{"formula": "the gas-phase oxidative addition RhCl(PF3)2 + CH3CH2I → Rh(C2H5)ClI(PF3)2", "xc": "transition-state theory with Eckart tunneling on ωB97M-V//ωB97X-D3(BJ)", "remark": "this method missed its lab check on rates; may be far slower at low pressure; backside and radical paths weren't searched", "log₁₀[k_∞(100 °C)/(cm³ molec⁻¹ s⁻¹)]": -17.1, "log₁₀[k_∞(200 °C)/(cm³ molec⁻¹ s⁻¹)]": -16.8, "log₁₀[k_∞(300 °C)/(cm³ molec⁻¹ s⁻¹)]": -16.6, "log₁₀[k_∞(400 °C)/(cm³ molec⁻¹ s⁻¹)]": -16.4}
{"formula": "homogeneous gas-phase protolytic reaction between MoOF4 and HI producing MoOF3I and HF", "xc": "transition-state theory with Eckart tunneling on PW6B95-D3(BJ)//ωB97X-D3(BJ)", "remark": "the same calculation in ωB97M-V missed its lab check on rates; part of the path wasn't followed, so the barrier may be higher", "log₁₀[k_∞(100 °C)/(cm³ molec⁻¹ s⁻¹)]": -21.4, "log₁₀[k_∞(200 °C)/(cm³ molec⁻¹ s⁻¹)]": -19.7, "log₁₀[k_∞(300 °C)/(cm³ molec⁻¹ s⁻¹)]": -18.5, "log₁₀[k_∞(400 °C)/(cm³ molec⁻¹ s⁻¹)]": -17.6}
{"formula": "gas-phase reaction SiCl3(CH2CH2CH3) + SiH3NHSiH3 → SiCl2(N(SiH3)2)(CH2CH2CH3) + HCl", "case": "second reactant: a molecular model of an imide bridge; surface modeled: silicon nitride", "xc": "transition-state theory with Eckart tunneling on PW6B95-D3(BJ)//ωB97X-D3(BJ)", "remark": "not checked against measurements; part of the path wasn't followed, so the barrier may be higher", "log₁₀[k_∞(100 °C)/(cm³ molec⁻¹ s⁻¹)]": -26.9, "log₁₀[k_∞(200 °C)/(cm³ molec⁻¹ s⁻¹)]": -24.7, "log₁₀[k_∞(300 °C)/(cm³ molec⁻¹ s⁻¹)]": -23.2, "log₁₀[k_∞(400 °C)/(cm³ molec⁻¹ s⁻¹)]": -22.1}
{"formula": "the gas-phase oxidative addition Ni(CO)3 + HI → NiHI(CO)3", "xc": "transition-state theory with Eckart tunneling on PBE0-D3(BJ)//ωB97X-D3(BJ)", "remark": "the same calculation in ωB97M-V missed its lab check on rates; one step's saddle wasn't found in DFT; may be far slower at low pressure", "log₁₀[k_∞(100 °C)/(cm³ molec⁻¹ s⁻¹)]": -14.6, "log₁₀[k_∞(200 °C)/(cm³ molec⁻¹ s⁻¹)]": -14.3, "log₁₀[k_∞(300 °C)/(cm³ molec⁻¹ s⁻¹)]": -14.1, "log₁₀[k_∞(400 °C)/(cm³ molec⁻¹ s⁻¹)]": -13.9}
{"formula": "gas-phase reaction Mo(MeCp)(CO)2(NO) + C6H5OH → Mo(OC6H5)(CO)2(NO) + MeCpH", "case": "second reactant: a molecular model of a phenolic hydroxyl; surface modeled: an oxidised carbon mask, or a resist; MeCpH: 1-methylcyclopentadiene", "xc": "transition-state theory with Eckart tunneling on PBE0-D3(BJ)//ωB97X-D3(BJ)", "remark": "not checked against measurements", "log₁₀[k_∞(100 °C)/(cm³ molec⁻¹ s⁻¹)]": -30.5, "log₁₀[k_∞(200 °C)/(cm³ molec⁻¹ s⁻¹)]": -27.4, "log₁₀[k_∞(300 °C)/(cm³ molec⁻¹ s⁻¹)]": -25.4, "log₁₀[k_∞(400 °C)/(cm³ molec⁻¹ s⁻¹)]": -24.0}
{"formula": "the gas-phase ligand exchange WCl6 + AlH3 → WHCl5 + AlH2Cl", "xc": "transition-state theory with Eckart tunneling on CCSD(T)//ωB97X-D3(BJ)", "remark": "not checked against measurements; part of the path wasn't followed, so the barrier may be higher; its basis overbinds saddles with such heavy atoms, so the barrier is probably too low", "log₁₀[k_∞(100 °C)/(cm³ molec⁻¹ s⁻¹)]": -14.9, "log₁₀[k_∞(200 °C)/(cm³ molec⁻¹ s⁻¹)]": -14.3, "log₁₀[k_∞(300 °C)/(cm³ molec⁻¹ s⁻¹)]": -13.9, "log₁₀[k_∞(400 °C)/(cm³ molec⁻¹ s⁻¹)]": -13.6}
{"formula": "gas-phase reaction HfCpCl3 + C6H5OH → Hf(OC6H5)CpCl2 + HCl", "case": "second reactant: a molecular model of a phenolic hydroxyl; surface modeled: an oxidised carbon mask, or a resist", "xc": "transition-state theory with Eckart tunneling on r²SCAN-D4//ωB97X-D3(BJ)", "remark": "not checked against measurements", "log₁₀[k_∞(100 °C)/(cm³ molec⁻¹ s⁻¹)]": -18.9, "log₁₀[k_∞(200 °C)/(cm³ molec⁻¹ s⁻¹)]": -18.4, "log₁₀[k_∞(300 °C)/(cm³ molec⁻¹ s⁻¹)]": -18.0, "log₁₀[k_∞(400 °C)/(cm³ molec⁻¹ s⁻¹)]": -17.8}
{"formula": "homogeneous gas-phase protolytic reaction between Rh(CH2CHCH2)3 and N2H4 producing Rh(CH2CHCH2)2(NH2NH) and CH3CHCH2", "xc": "transition-state theory with Eckart tunneling on r²SCAN-D4//ωB97X-D3(BJ)", "remark": "the same calculation in ωB97M-V missed its lab check on rates", "log₁₀[k_∞(100 °C)/(cm³ molec⁻¹ s⁻¹)]": -20.2, "log₁₀[k_∞(200 °C)/(cm³ molec⁻¹ s⁻¹)]": -19.2, "log₁₀[k_∞(300 °C)/(cm³ molec⁻¹ s⁻¹)]": -18.4, "log₁₀[k_∞(400 °C)/(cm³ molec⁻¹ s⁻¹)]": -17.8}